First-principles data

We ran DFT (PBEsol) on substitutional Al on the Ti site in cubic Laves phase TiCo2 (1-in-8 replacement) and found that its density of states N(E) averaged over approximately EF ± 0.4 eV is 1.395 states/eV per atom. We ran DFT (PBEsol) on Hf2Ni3Cu4 (C2/m) and found that its density of states N(E) averaged over approximately EF ± 0.4 eV is 0.529 states/eV per atom. We ran v2-sregTM on a neutral Sn-on-Ni antisite (next to 4 Cu, 4 Ni and 4 Sn) in Ni3Cu3Sn2 (Pmmm) (32-atom cell) and found that its density of states N(E) averaged over approximately EF ± 0.4 eV is 0.456 states/eV per atom. We ran hybrid DFT (HSE06) on Ag9Cu9Al16In2 (Cm) (distant dopant pair) and found that its density of states N(E) averaged over approximately EF ± 0.4 eV is 0.249 states/eV per atom. We ran DFT (r2SCAN) on substitutional Na on the Ca site in CaRhAl5 (P4/mmm) (1-in-4 replacement) (remark: doubtful) and found that its density of states N(E) averaged over approximately EF ± 0.4 eV is 0.345 states/eV per atom. When substitutional Ta on the Sc site in Sc2C (P-3m1) (1-in-18 replacement) is calculated with DFT (PBEsol), the density of states N(E) averaged over approximately EF ± 0.4 eV is 0.835 states/eV per atom. We ran DFT (r2SCAN) on ordered W0.5Mo0.5O2 (C2/m) and found that its density of states N(E) averaged over approximately EF ± 0.4 eV is 0.202 states/eV per atom. When Ti2NbCo4Ge4 (Immm) is calculated with DFT (r2SCAN), the density of states N(E) averaged over approximately EF ± 0.4 eV is 0.676 states/eV per atom and the enthalpy of mixing ΔH_mix from the Immm end members Ti3Co4Ge4 and Nb3Co4Ge4 is -6.605 meV/atom. We ran DFT (PBEsol) on a neutral H interstitial in CaNi5 (P6/mmm) (supercell of 36 atoms) and found that its density of states N(E) averaged over approximately EF ± 0.4 eV is 1.377 states/eV per atom, its spin polarisation near the Fermi level is -35.50 %, its net spin magnetic moment per cell is 11.86 Bohr magnetons and its max. atomic spin moment ms is 0.480 Bohr magnetons. When Nb4NiCu3 (Pmm2) is calculated with BLYP, the density of states N(E) averaged over approximately EF ± 0.4 eV is 0.737 states/eV per atom. We ran HSEsol on a neutral Ga-on-Zn antisite (4-fold site) in Ba2PdZn3Ga4 (P-4m2) (supercell of 30 atoms) and found that its density of states N(E) averaged over approximately EF ± 0.4 eV is 0.388 states/eV per atom. When substitutional Ta on the Ba site in EuGe2-type BaSi2 (dopant: Ta, 5.56%) is calculated with DFT (PBEsol), the density of states N(E) averaged over approximately EF ± 0.4 eV is 0.406 states/eV per atom.